DFT results

Crystal	Space group	Case	Method	Remark	Result
tetragonal platinum(II) sulfide	P4₂/mmc, tetragonal	-	DFT-r2SCAN	-	temperature derivative of the conduction band minimum energy at 300 K without thermal expansion -0.16 meV/K; fixed-lattice zero-point renormalisation of the conduction band edge -22 meV; electron–phonon renormalisation of the conduction band minimum at 300 K with fixed lattice parameters -58 meV
Ba5Zn2(BO3)4F2	C2/c	-	DFT-r2SCAN	without LO-TO splitting	top zone-centre optical mode 1346 cm-1
monoclinic Zn₂Ti₃O₈	C2/m, monoclinic	p-type transport	r2SCAN with spin–orbit coupling	-	Seebeck coefficient (1e+18 cm⁻³ doping, 300 K) 689 μV K⁻¹; Seebeck coefficient (1e+19 cm⁻³ doping, 300 K) 492 μV K⁻¹; Seebeck coefficient (1e+20 cm⁻³ doping, 300 K) 300 μV K⁻¹; Seebeck coefficient (1e+21 cm⁻³ doping, 300 K) 138 μV K⁻¹
trigonal Ba₃SrBi₂O₉	P3̄m1, trigonal	p-type transport	r2SCAN with spin–orbit coupling	The undoped crystal's own electrons and holes change the coefficient by 10 μV/K or more up to 10¹⁸ per cm³ at 600 K and up to 10²⁰ at 900 K, and the second set's often at heavier doping and lower temperature too. Those values, of which some even have their sign reversed, hang on the gap, and on giving electrons and holes the same relaxation time. r2SCAN usually makes a gap too narrow	Seebeck coefficient (1e+18 cm⁻³ doping, 300 K) 747 μV K⁻¹; Seebeck coefficient (1e+19 cm⁻³ doping, 300 K) 549 μV K⁻¹; Seebeck coefficient (1e+20 cm⁻³ doping, 300 K) 352 μV K⁻¹; Seebeck coefficient (1e+21 cm⁻³ doping, 300 K) 165 μV K⁻¹
hexagonal Tb₅Ge₃C	P6₃/mcm, hexagonal	-	DFT-r2SCAN	has imaginary modes	softest phonon mode frequency (negative if unstable) -25 cm-1; largest phonon frequency in the Brillouin zone 563 cm-1
monoclinic Rb₂SnSbH	P2₁/m, monoclinic	300 K	r2SCAN+rVV10	-	50% thermal conductivity accumulation frequency at 100 nm grain size 34 cm-1; 90% thermal conductivity accumulation frequency at 100 nm grain size 68 cm-1
TbMo₆Se₈ Chevrel phase	-	Se 3d core level, reference: 2H-NbSe2, in space group 194	DFT-r2SCAN	-	binding energy EB (EF = 0) 53.76 eV; ΔBE 0.66 eV; initial-state contribution to the binding energy shift 0.48 eV; core-level shift due to final-state effects 0.18 eV
cubic Ga₃AlSb₄	P4̄3m, cubic	p-type transport	HSE06 with spin–orbit coupling	-	Seebeck coefficient (1e+18 cm⁻³ doping, 900 K) 464 μV K⁻¹; Seebeck coefficient (1e+19 cm⁻³ doping, 900 K) 360 μV K⁻¹; Seebeck coefficient (1e+20 cm⁻³ doping, 900 K) 182 μV K⁻¹